DFT results

* Cu1 Pd1 Se4 [P2/c]: r²SCAN ε$_1$ at 633 nm 6.1, imaginary relative permittivity (2nk) at 633 nm 18
* Co1 Ir1 Rh1 Ti1 [Pmmm]: r²SCAN calculated E$_g$ (with SOC) 0.00 eV
* H1 Tl2 Zr6 [Fm-3m]: r²SCAN volume-normalized absorption cross section of a small nanosphere in water (400–700 nm) 17 μm²/μm³, volume-normalized absorption cross section of a small nanosphere in water (700–1350 nm) 4.6 μm²/μm³
* F10 H1 Mn1 Pb2 [P-1]: r2SCAN+U volume 12.4 Å^3/atom
* K3 S6 Sn2 U1 [C2/m]: r2SCAN+rVV10 m$_e$* along b 6.4 m_e, m$_e$* along a 14 m_e
* Al4 Au3 Ge1 La2 [P-4m2]: r²SCAN imaginary part of the dielectric constant due to interband transitions at 0.5 eV 69, imaginary part of the dielectric constant due to interband transitions at 0.75 eV 47, imaginary part of the dielectric constant due to interband transitions at 1 eV 33, imaginary part of the dielectric constant due to interband transitions at 1.25 eV 17, imaginary part of the dielectric constant due to interband transitions at 1.5 eV 16, imaginary part of the dielectric constant due to interband transitions at 2 eV 18
* Sc2Pd8Te [P4/mmm]: r²SCAN nearest-neighbour bond length d(Pd–Te) 2.68 Å, nearest-neighbour bond length d(Sc–Pd) 2.78 Å, nearest-neighbour spacing d(Pd–Pd) 2.80 Å
* C6 Gd3 Mn2 [P6$_3$/m]: r²SCAN ρλ along the worst axis 51.0 ×10⁻¹⁶ Ω m², spin polarization of the current 18 %
* Au1 Pt3 Sc4 [R-3m]: r²SCAN unscreened Drude plasma energy 5.49 eV, smallest eigenvalue of the unscreened plasma frequency tensor 5.41 eV, lowest bulk plasmon energy 11.91 eV, LSPR quality factor −ε′/ε″ (λ = 633 nm) 1.0, α$_s$ (opaque sample) 35 %, luminous transmittance T$_{lum}$ for a 10 nm thin film 59 %
* In1 Pt1 Rh1 Zr1 [I-4m2]: r²SCAN plasma energy 2.08 eV, v$_F$,rms 4.13 ×10⁵ m/s, figure of merit ρ$_{0λ}$ 51.1 ×10⁻¹⁶ Ω m², minimum plasma energy ħω_p 1.69 eV, ω$_p$,max 2.69 eV, resistivity–mean free path product along the best axis 33.9 ×10⁻¹⁶ Ω m²
* Ba2 O4 Y1 [I4/mmm]: r²SCAN saturation magnetisation μ_0M_s 0.091 T, P(E$_F$) -100 %
* Al2 Ba2 Sn5 [P4/mmm]: r²SCAN density of states at the Fermi level with spin-orbit coupling 0.46 per eV per atom